First-principles data

In2SSe2 (space group No. 9) by r2SCAN → highest phonon frequency at q = 0 for the cell used in the calculation 346.9 cm⁻¹
SrCaTi2O6 (space group R3) by PBEsol → highest phonon frequency at q = 0 for the cell used in the calculation 709.6 cm⁻¹, excess enthalpy over a mechanical mixture of R-3 CaTiO3 and R-3 SrTiO3 -0.178 meV atom⁻¹
Sn2GeS3 (space group No. 8) by PBEsol → highest phonon frequency at q = 0 for the cell used in the calculation 242.9 cm⁻¹
ordered Cd0.5Zn0.5Te (space group No. 26) by Stillinger-Weber (force field) → highest phonon frequency at q = 0 for the cell used in the calculation 264.9 cm⁻¹